Q: What does LDA give for layered hexagonal phase of AlN containing boron at 8.33% and yttrium at 8.33% of the cation sites, constrained to stay flat (relaxed lattice parameters and positions (zero stress), one Al40B4Y4N48 SQS, no configurational averaging) (remark: not checked against measurements)?
A: The lattice constant a is 3.291 Å and the lattice constant c is 4.233 Å.

Q: What does PBEsol give for BaTiO3 in the perovskite structure with 1 Sr and 1 Zr substituting for Ba and Ti, respectively, per 8 f.u. (one quasi-random supercell, stress: none, space group: R3m, pseudocubic axes: a ≤ b ≤ c) (remark: not checked against measurements)?
A: The a is 4.008 Å, the cell length b is 4.008 Å, the lattice parameter c is 4.008 Å, the volume per f.u. is 64.38 Å³, the mean bridging-anion bond angle between neighbouring octahedra is 172.7 ° and the maximum deviation of the cell angles from 90° is 0.2 °.

Q: What does r²SCAN+rVV10 give for the 180° domain wall on (010) in polar orthorhombic (Pca21) Hf0.833Y0.083Nb0.083O2 (with the tetragonal pattern kept and the polar layers in register, one random arrangement of 216 sites)?
A: The a-axis lattice constant of the single-domain state is 5.245 Å, the lattice constant b (of a single domain) is 5.033 Å and the unit-cell edge c of a single domain is 5.058 Å.

Q: What does PBEsol give for rs-GaN with 12.5 cation% Li and 12.5 cation% P (relaxed lattice parameters and positions (zero stress), one Ga36Li6P6N48 SQS, no configurational averaging) (remark: not checked against measurements)?
A: The lattice constant a is 4.200 Å.

Task: estimate the r²SCAN+rVV10 result for zinc blende AlN with Li on 2.08% of the cation sites and Hf on 4.17% of the cation sites (stress-free, one quasi-random Al45Hf2LiN48 cell) (remark: not checked against measurements).
Answer: lattice constant a 4.394 Å

Task: estimate the r²SCAN+rVV10 result for BaTiO3 in the perovskite structure with 1 La and 1 Al substituting for Ba and Ti, respectively, per 8 f.u. (one quasi-random supercell, stress: none, space group: R3m, pseudocubic axes: a ≤ b ≤ c) (remark: not checked against measurements).
Answer: a 3.970 Å, cell length b 3.970 Å, lattice parameter c 3.970 Å, volume per f.u. 62.58 Å³ and mean bridging-anion bond angle between neighbouring octahedra 174.6 °

Task: estimate the r²SCAN+rVV10 result for P-substituted TiO2 (rutile phase, 4 P replacing Ti, 1 Ti vacancy, 16 f.u. cell) (most stable of the configurations tested, unstressed P1 structure, axes as in ideal rutile with a ≤ b) (remark: not checked against measurements; the rutile cell can't hold a distortion that may lower it).
Answer: a 4.680 Å, cell length b 4.908 Å, lattice parameter c 2.886 Å, volume per f.u. 32.95 Å³ and maximum deviation of the cell angles from 90° 5.6 °

Task: estimate the PBEsol result for polar orthorhombic HfO2 (space group Pca2_1) with 3.12% of the cations replaced by La and 3.12% by P (relaxed lattice parameters and positions (zero stress), one Hf30LaPO64 SQS, no configurational averaging) (remark: not checked against measurements).
Answer: lattice constant a 5.248 Å, b-axis length 5.033 Å and lattice constant c 5.080 Å

Q: What does r²SCAN+rVV10 give for Ruddlesden-Popper-type Sr4Ti3O10 with lead substituting for 1 of the strontium atoms in 2 formula units (stress-free cell, P1, ideal RP setting with a ≤ b) (remark: not checked against measurements)?
A: The a is 3.892 Å, the cell length b is 3.901 Å, the lattice parameter c is 28.169 Å, the volume per f.u. is 213.82 Å³, the mean bridging-anion bond angle between neighbouring octahedra is 176.1 ° and the maximum deviation of the cell angles from 90° is 0.5 °.

Q: What does r²SCAN+rVV10 give for rock-salt Zn0.67Mg0.33O with 8.33% of the cations replaced by Li and 4.17% of the O atoms removed for charge neutrality (relaxed lattice parameters and positions (zero stress), one Zn28Mg16Li4O46 SQS, no configurational averaging) (remark: not checked against measurements)?
A: The lattice constant a is 4.226 Å.

Q: What does r²SCAN give for BeO (beryllium oxide) (No. 186) (WZ phase)?
A: The a is 2.694 Å and the lattice parameter c is 4.376 Å.

Task: estimate the PBEsol result for wurtzite GaN with 33.3% Lu on the cation sublattice ((0001)-oriented film at +2% biaxial strain, single Ga32Lu16N48 special quasirandom structure) (remark: not checked against measurements).
Answer: lattice constant a 3.426 Å and lattice constant c 5.149 Å

Task: estimate the LDA result for layered hexagonal phase of AlN containing boron at 4.17% and lanthanum at 4.17% of the cation sites, constrained to stay flat (relaxed lattice parameters and positions (zero stress), one Al44B2La2N48 SQS, no configurational averaging) (remark: not checked against measurements).
Answer: lattice constant a 3.307 Å and lattice constant c 4.200 Å

Q: What does LDA give for rs-AlN with 8.33 cation% Be and 8.33 cation% Zr (relaxed lattice parameters and positions (zero stress), one Al40Be4Zr4N48 SQS, no configurational averaging) (remark: not checked against measurements)?
A: The lattice constant a is 4.069 Å.

Task: estimate the r²SCAN+rVV10 result for perovskite SrTiO3 with 2 Pb for Sr in 8 formula units (one quasi-random cell, stress-free, space group Pm, pseudocubic axes a ≤ b ≤ c) (remark: not checked against measurements).
Answer: a 3.894 Å, cell length b 3.910 Å, lattice parameter c 3.929 Å, volume per f.u. 59.82 Å³, mean bridging-anion bond angle between neighbouring octahedra 172.3 ° and maximum deviation of the cell angles from 90° 0.1 °

Task: estimate the r²SCAN+rVV10 result for zinc blende GaN co-doped with 25% Zn and 8.33% Mo on the cation sites (relaxed lattice parameters and positions (zero stress), one Ga32Zn12Mo4N48 SQS, no configurational averaging) (remark: not checked against measurements).
Answer: lattice constant a 4.535 Å

Q: What does LDA give for 16-formula-unit rock-salt MgO supercell with 1 Al_Mg and 1 N_O (lowest-energy configuration found, zero stress, space group I4mm, pseudocubic axes with a ≤ b ≤ c) (remark: not checked against measurements)?
A: The a is 4.157 Å, the cell length b is 4.160 Å, the lattice parameter c is 4.160 Å and the volume per f.u. is 17.98 Å³.

Q: What does r²SCAN give for layered hexagonal (held flat) GaN with Ca on 16.7% of the cation sites and Si on 16.7% of the cation sites (clamped to the wurtzite phase's (0001) plane at -2% biaxial strain, one quasi-random Ga32Ca8Si8N48 cell) (remark: not checked against measurements)?
A: The lattice constant a is 3.176 Å and the lattice constant c is 5.826 Å.

Q: What does r²SCAN give for magnesium-doped BeO, hexagonal BN-like polymorph with planarity enforced, 41.7% cation-site doping (relaxed lattice parameters and positions (zero stress), one Be28Mg20O48 SQS, no configurational averaging) (remark: not checked against measurements)?
A: The lattice constant a is 3.053 Å and the lattice constant c is 4.436 Å.

Task: estimate the r²SCAN+rVV10 result for La/Cl co-substituted anatase TiO2 with 1 La on the Ti sublattice and 1 Cl on the O sublattice per 16 f.u. (lowest-energy configuration found, zero stress, space group P1, axes of the ideal anatase cell with a ≤ b) (remark: not checked against measurements).
Answer: a 3.774 Å, cell length b 3.833 Å, lattice parameter c 10.365 Å, volume per f.u. 37.46 Å³ and maximum deviation of the cell angles from 90° 2.3 °

Q: What does LDA give for a (110) superlattice of perovskite SrTiO3 and CaTiO3 (3 and 1 cation planes in turn, stress-free, space group Pnc2, pseudocubic axes a ≤ b) (remark: not checked against measurements)?
A: The a is 3.828 Å, the cell length b is 3.828 Å, the lattice parameter c is 3.858 Å, the volume per f.u. is 56.52 Å³ and the mean bridging-anion bond angle between neighbouring octahedra is 163.8 °.

Q: What does r²SCAN give for layered hexagonal (held flat) AlN with Ca on 6.25% of the cation sites and compensating vacancies on 2.08% of the N sites (stress-free, one quasi-random Al45Ca3N47 cell) (remark: not checked against measurements)?
A: The lattice constant a is 3.338 Å and the lattice constant c is 4.193 Å.

Q: What does PBEsol give for the planar-constrained layered hexagonal phase of AlN with 2.08% of the cations replaced by Ti and 2.08% of the anions by C (relaxed lattice parameters and positions (zero stress), one Al47TiCN47 SQS, no configurational averaging) (remark: not checked against measurements)?
A: The lattice constant a is 3.307 Å and the lattice constant c is 4.152 Å.

Q: What does LDA give for rs-GaN with 16.7 cation% Zn and 16.7 cation% Ge (relaxed lattice parameters and positions (zero stress), one Ga32Zn8Ge8N48 SQS, no configurational averaging) (remark: not checked against measurements)?
A: The lattice constant a is 4.192 Å.